compound, space group, system, method, remark, result
OH-terminated amorphous Al2O3 (7.2 OH nm⁻²), -, "Mo(CO)6 adsorbed on a full inhibitor layer of butyltrihydroxysilane (bound by Si(nBu)(OH)3 + OH* → SiC4H11O3* + H2O; 3.6 per nm²), less one molecule per cell,, 1.11 nm² cell", r2SCAN+rVV10, not checked against measurements; one patch of a glass that a learned potential made; the reference layer relaxed to a lower form; the slab has a lower form, "adsorption energy for molecular (undissociated) adsorption, negative if favourable -0.72 eV"
beta-Si3N4, P63/m, "O on N's site next to Si on N's site, in its lowest form at each charge", HSE06, it may have changed its form; not checked against measurements, "formation energy at -2% (001) biaxial strain relative to the unstrained crystal, charge state -2, Fermi level at the valence band maximum 695 meV"
the gas-phase dissociation GeF4(PH3)⁻ (in loosely held pieces) → GeF3(PH3)⁻ (as loosely held pieces) + F, -, -, ωB97M-V//ωB97X-D3(BJ), not checked against measurements, fragmentation energy at 0 K 2.85 eV
arsenic-doped 2H-MoS2 (P63/mmc) at a doping level of 3.7×10²⁰ atoms/cm³ (1% S-site substitution), -, "bulk layered crystal, periodic array of neutral dopants, at the undoped r2SCAN+rVV10 lattice, no spin-orbit coupling", r2SCAN on r2SCAN+rVV10 geometries, not checked against measurements, "v_doped/v_undoped (band velocity at the Fermi surface, supercell folding corrected) 0.97; unfolded spectral weight at the Fermi level 91 %; relative As weight in the band's Fermi-surface states 2.1 %; projection of the pristine host band onto the atom the dopant replaces, at the Fermi surface 0.3 %"
Ru in place of one Pd atom in the top plane of the Pd(111) surface, -, -, BEEF-vdW on rescaled rev-vdW-DF2 geometries, "the same calculation in rev-vdW-DF2 missed its lab check on pure metals; magnetic, but relaxed without spin", "substitution energy of Ru for Pd relative to bulk Ru and bulk Pd 1.05 eV; E_seg (vs. equivalent site 4.5 Å deep, negative when this site is preferred) 0.45 eV"
Ca-doped zincblende Al0.75Sc0.25N (6.25% cation substitution) with charge-compensating vacancies on 2.08% of the N sites, -, "stress-free, one quasi-random Al33Sc12Ca3N47 cell", r2SCAN+rVV10, -, crystal volume per cation-sublattice site 23.32 Å³
TiN(111) fully covered by NH groups sitting where the next N atoms would be, -, "reaction N-H* + MoCl5 → N-MoCl4* + HCl, 0.93 nm² cell, gas at 10 Pa", transition-state theory on rev-vdW-DF2//r2SCAN+rVV10, this method missed its lab check on sticking probabilities; a lower path may exist, log10 of the reverse rate constant in s⁻¹ at 250 °C 11.2; log10 of the reactive uptake coefficient at 250 °C -2.1
alpha-quartz SiO2, P3221, "Al on Si's site next to N on O's site, charge +1, spin 1/2, about C1 symmetry, nucleus: Al with 3 O at 1.66 to 1.95 Å and 1 N at 1.92 Å, part of the defect, 1.92 Å from the atom with the most spin", HSE06, the isotropic part lacks core polarization, smallest-magnitude principal value of the ²⁷Al hyperfine tensor -23.9 MHz; intermediate-magnitude principal value of the ²⁷Al hyperfine tensor -27.1 MHz; ²⁷Al principal hyperfine constant A_ii (largest in magnitude) -28.8 MHz
self-trapped holes (a peroxide at charge +2) in amorphous In-Ga-Zn oxide (In:Ga:Zn = 3:2:1), -, "on atoms within a few Å of an O site at the top of the valence band, originally bonded to In at 2.01 Å, In at 2.04 Å, In at 2.11 Å", HISS, "a learned potential made the glass; not checked against measurements, and a related check on crystals missed; one site in one model", (0/2+) level's depth below the conduction band minimum 1.85 eV; (0/2+) level relative to the valence band maximum 1.50 eV
InGaZnO4 in the amorphous phase, -, "O atom (bonded to 1 In, 1 Ga and 2 Zn; 3.26 Å from the defect) at an O vacancy holding one H (charge +1; as H on metal; the missing O was bonded to 2 In, 1 Ga and 1 Zn; nearest metals Ga at 2.0 Å, In at 2.3 Å, Zn at 2.3 Å, In at 2.4 Å and Zn at 3.3 Å)", r2SCAN, such values missed their lab check; a learned potential made the glass, ¹⁷O C_Q -2.40 MHz; quadrupolar asymmetry parameter η_Q 0.47
zinc blende gallium(III) arsenide, "F-43m, #216", "Cl substitutional on As (Cl_As), neutral, Cl relaxed off the site, 1e20 defects/cm³", PBEsol (partly with r2SCAN force constants) + T-matrix and Boltzmann transport, "the same calculation in r2SCAN missed its lab check; rough, as an atom is too loosely held to be harmonic", lattice thermal conductivity κ_L at 300 K in the mass-only approximation for defect scattering 33.5 W/(m K); LTC at 300 K with the defect modelled solely by changes in interatomic force constants 11.8 W/(m K)
"bilayer PtSe2 (antiparallel, AbC AcB stacking)", -, "at -4% biaxial strain, sites lettered from the bottom, anions in capitals", optB86b-vdW, not checked against measurements, "VBM relative to the vacuum level above -5.252 eV; E_C − E_vac,top -4.628 eV"
product complex of the gas-phase silylation Al(CH3CH(CH3)O)(CH3)2 + SiH4 → Al(SiH3)(CH3)2 + CH3CH(CH3)OH, -, singlet, ωB97X-D3(BJ), -, r_Al–O (bond cleaved in the reaction) 1.98 Å; Mayer bond order of the reaction's scissile Al–O bond 0.45; r_H–Si (bond cleaved in the reaction) 3.89 Å; Mayer bond order of the reaction's scissile H–Si bond 0.00; Al-Si internuclear distance for the bond formed in going from reactants to products 2.47 Å; Al-Si Mayer bond order (bond formed by the reaction) 0.84
gaseous MnBr(CO)5, -, name: bromopentacarbonylmanganese, ωB97M-V without VV10//ωB97X-D3(BJ), not checked against measurements, rotationally averaged electronic polarisability in the static limit 18.2 Å³
interstitial N in a stack of amorphous HfO2 between TaN(001) electrodes with 4.8 extra O per nm², -, "1.6 Å from the electrode's outer plane at interface 1, 8.0×10¹³ per cm²", r2SCAN, one site in one model, "Bader charge transfer from defect to electrode, in electrons gained by the electrode -1.40; nearest-neighbour distance of the N atom (N–Ta) 1.87 Å; atoms-in-molecules (AIM) net charge on the nitrogen atom -1.47 e"
gaseous Cu(O2CH)2, -, name: bis(formato)copper, ωB97X-D3(BJ), -, net Hirshfeld charge on the Cu atom 0.73 e; Hirshfeld charge on each formato ligand -0.36 e; unpaired spin population on copper from Hirshfeld analysis 0.68; Hirshfeld spin population on each formato ligand 0.16
a free-standing (01-11) film of 6 cation layers cut from hexagonal (P-3m1) La2O3, -, "indexed on a 3.9 × 3.9 × 6.1 Å cell, at -2% biaxial strain, bare", HSE06 on r2SCAN+rVV10 geometries, this method missed its lab check; the k-mesh can miss a band edge, ionisation energy from the bulk band edge (mean of both faces) 6.00 eV
the reaction Al(CH3)2Cl2* + RuCl(CO)3* → Ru(CH3)Cl(CO)3* + Al(CH3)Cl2* on Al-terminated RuAl(100), -, -, harmonic transition-state theory on r2SCAN+rVV10//rev-vdW-DF2, the same calculation in rev-vdW-DF2 missed its lab check on barriers, "log10 of the forward reaction rate per site in s⁻¹ at unit coverages and 200 °C -9.2; log10 of the forward reaction rate per site in s⁻¹ at unit coverages and 300 °C -5.1; log10 of the forward reaction rate per site in s⁻¹ at unit coverages and 400 °C -2.3; common logarithm of the rate constant of the back reaction in s⁻¹ per site, at 300 °C and unit coverages 1.4"
fluorinated bixbyite Y2O3(111) with 3.1 F/nm², -, "reaction Y* + 3 F* + Sn(acac)2(g) → Y vacancy + YF2(acac)(g) + SnF(acac)(g) at a top Y atom (originally bonded to 3 O and 3 F), 1.94 nm² cell", ωB97M-V//r2SCAN+rVV10, r2SCAN+rVV10 missed its lab check on which materials etch, overall reaction energy per atom removed 7.98 eV
gaseous [MoF5]2, -, -, ωB97M-V//PBE0-D3(BJ), a ground state's spin is unsure, electronic ground-state spin multiplicity 3
"monoclinic HfO2(-111), hydroxylated (2.3 nm⁻² terminal OH, 2.3 nm⁻² bridging OH, 2.3 nm⁻² H2O)", -, "etch step *Hf + *OH + HF(g) → *Hf-F + H2O(g) (HF turning OH into H2O), 1.31 nm² cell", HSE06-D3(BJ)//r2SCAN+rVV10, not checked against measurements; a better way to the gas may need less, "max_(i<j) (E_j − E_i) along the reaction path, including desorption 1.07 eV"
tetragonal Ni2 Si2 Zr1, "I4/mmm, #139", "(100) top surface, current in that plane and perpendicular to [010], single crystal with fully diffuse surfaces", r2SCAN + a Boltzmann size-effect model, not checked against measurements; its bulk resistivity comes from a calculation that missed its lab check, "295 K resistivity of a square nanowire, 5 nm × 5 nm cross-section 21.5 uOhm cm; 295 K resistivity of a square nanowire, 10 nm × 10 nm cross-section 15.0 uOhm cm; 295 K resistivity of a square nanowire, 20 nm × 20 nm cross-section 11.6 uOhm cm"
splitting of CHCHCH* into C2H2* and CH* on the TaSi2(10-12) surface with silicon as the outermost layer, -, -, harmonic transition-state theory on r2SCAN+rVV10//rev-vdW-DF2, the same calculation in rev-vdW-DF2 missed its lab check on barriers; the surface itself rearranges, "log10 of the forward rate constant in s⁻¹ at 200 °C 2.6; log10 of the forward rate constant in s⁻¹ at 300 °C 4.5; log10 of the forward rate constant in s⁻¹ at 400 °C 5.7; common logarithm of the rate constant of the back reaction in s⁻¹ per site, at 300 °C and unit coverages 6.6"
the aqueous cleavage of the In-P bond of In(OH)2(H2O)-PH2 (a cluster model of InP) by HF2⁻, -, "3 further explicit waters, etchant at 1 mol/L, a path on which the metal first binds the new group", ωB97M-V/C-PCM//B3LYP-D4, this method missed its lab check; includes the metal's uptake of water; the metal may hold too few waters, "complexation free energy at 25 °C (reactant complex minus separated reactants) -25.1 kJ mol⁻¹; G(TS1) − G(separated reactants) for In–F formation at 25 °C -4.8 kJ mol⁻¹; G_rel of the 1st intermediate (intact bond, new metal-bound group other than H2O, T = 25 °C, referenced to separated reactants) -42.1 kJ mol⁻¹; ΔG of TS2 vs. separated reactants (H transfer, 25 °C) 37.9 kJ mol⁻¹; ΔG(separated reactants → Int2) at 25 °C, with the bond still intact and a new ligand other than water on the metal -9.1 kJ mol⁻¹; Gibbs free energy of TS3 (In-P bond cleavage) relative to the separated reactants at 25 °C -1.3 kJ mol⁻¹"